DFT results

trigonal TiVPt$_{3}$Si$_{5}$ in P3m1 was studied in PBEsol, where its density of states within about 0.4 eV of the Fermi level equals 0.614 states/eV per atom.
Within PBEsol, a neutral He interstitial defect ($\mathrm{He_{i}}$) in orthorhombic Sc$_{3}$Ir$_{2}$Cu in Cmmm (24-atom simulation cell) is found to have a density of states within about 0.4 eV of the Fermi level of 0.466 states/eV per atom.
Within optB86b-vdW, a substitutional N impurity at the C site ($\mathrm{N_{C}}$) in hexagonal Mn$_{2}$ZnC in P6$_{3}$/mmc (doped with 12.5% nitrogen) is found to have a density of states within about 0.4 eV of the Fermi level of 0.666 states/eV per atom, a spin polarisation near the Fermi level of 2.73 %, a net spin moment of the cell of 30.13 μB and a largest spin moment on one atom of 2.023 μB.
A substitutional Pt impurity at the Ru site ($\mathrm{Pt_{Ru}}$) in tetragonal Sc$_{4}$RuAg in P4/mmm (1 of 4 replaced) was studied in OFR2, where its density of states within about 0.4 eV of the Fermi level equals 1.230 states/eV per atom.
A substitutional Sn impurity at the Mg site ($\mathrm{Sn_{Mg}}$) in hexagonal MgCu$_{3}$Ga$_{2}$ in P6$_{3}$/mmc (1 of 6 replaced) was studied in r2SCAN, where its density of states within about 0.4 eV of the Fermi level equals 0.288 states/eV per atom.
ZrNiGe in Pnma was studied in r2SCAN+rVV10, where its density of states within about 0.4 eV of the Fermi level equals 0.427 states/eV per atom.
tetragonal Zr$_{2}$AgS$_{4}$ in I4$_{1}$/amd was studied in revTPSS, where its density of states within about 0.4 eV of the Fermi level equals 0.399 states/eV per atom.
Within r2SCAN-L, neutral antisite Au on the vanadium sublattice ($\mathrm{Au_{V}}$) in tetragonal VAu$_{3}$ in I4/mmm (32-atom simulation cell) is found to have a density of states within about 0.4 eV of the Fermi level of 0.712 states/eV per atom, a spin polarisation near the Fermi level of 8.93 %, a net spin moment of the cell of 2.999 μB and a largest spin moment on one atom of 2.394 μB.
A substitutional N impurity at the S site ($\mathrm{N_{S}}$) (4-fold site) in orthorhombic Fe$_{2}$AgS$_{3}$ in Cmce (1 of 12 replaced) was studied in HSE06, where its density of states within about 0.4 eV of the Fermi level equals 0.247 states/eV per atom.
A neutral Nb vacancy defect ($\mathrm{Vac_{Nb}}$) (site 4 of 4) in cubic TiNb$_{15}$ in Pm$\bar{3}$m (32-atom simulation cell) was studied in HSE06, where its density of states within about 0.4 eV of the Fermi level equals 1.057 states/eV per atom.
A substitutional Fe impurity at the Ti site ($\mathrm{Fe_{Ti}}$) in monoclinic ZrTiTe$_{4}$ in P2/m (1 of 4 replaced) was studied in rVV10, where its density of states within about 0.4 eV of the Fermi level equals 0.551 states/eV per atom, its spin polarisation near the Fermi level equals -12.22 %, its net spin moment of the cell equals 1.453 μB and its largest spin moment on one atom equals 1.793 μB.
Within r2SCAN-L, a substitutional Lu impurity at the Pt site ($\mathrm{Lu_{Pt}}$) in A15 Nb$_{3}$Pt (1 of 8 replaced) is found to have a density of states within about 0.4 eV of the Fermi level of 1.042 states/eV per atom.